Computed values

| Compound | Space group | Case | Method | Remark | Result |
|---|---|---|---|---|---|
| Al2BPAs2 | P3m1 | - | r²SCAN-L | doubtful: it includes the strain energy of another functional's geometry | formation energy from the elements -0.22 eV/atom |
| Ga2PtCa | - | (010)-oriented film, thickness ≈ 10 Å | HISS | - | mean density of states in a window of roughly ±0.2 eV centred on E_F 0.345 states/eV per atom |
| Rh2Cr | P6_3/mmc | (0001) slab, 12.7 Å thick film | PBEsol | - | work function φ 4.68 eV |
| Al2CrV3C2 | P3m1 | (11-20) slab, 4.3 Å thick film | HSE06 | - | theoretical E_g 0.00 eV |
| TiCl2 | Fmm2 | sheet, 1 layer | HSE06+D3 | - | cleavage energy E_cl 0.24 J m⁻² |
| Ta11Nb | Cmmm | Pb substituting for Ta (site 2 of 5), 9.09% Pb | HSE06 | - | mean density of states in a window of roughly ±0.4 eV centred on E_F 0.687 states/eV per atom |
| Nb2CuO6 | P-1 | (100) slab, 10.9 Å thick film | PBEsol | not the ground state | electron affinity χ 5.62 eV |
| K2HF | P4/mmm | barium substituting for potassium (next to 4 F and 2 H), sublattice concentration 1/16 | HSE06 | - | theoretical widest band gap in the vicinity of the Fermi level 4.334 eV; theoretical HOMO-LUMO gap 0.000 eV; largest atomic spin magnetic moment 0.086 Bohr magnetons |